First-principles data

Formula; Space group; Theory; Bulk modulus [GPa]
Mn2Fe5; P-1; r2SCAN; 122
RhZn6; Cmmm; r2SCAN; 111
GdPdSn; Pnma; r2SCAN; 97
BeAlB; F-43m; r2SCAN; 146
VMoZn4; F-43m; r2SCAN; 129
LaYNi2B2N2; P4mm; r2SCAN; 173
BaAgTaS4; P21/m; r²SCAN+rVV10; 30
Sr2LaTe3; P-3m1; r²SCAN+rVV10; 44
BaFe4O7; P63/m; r²SCAN+U; 134
Hf3VRu4; P4/mmm; r2SCAN; 215
SrRhSb; P21/c; r²SCAN+rVV10; 57
Zr2AuN; Cmcm; r2SCAN; 180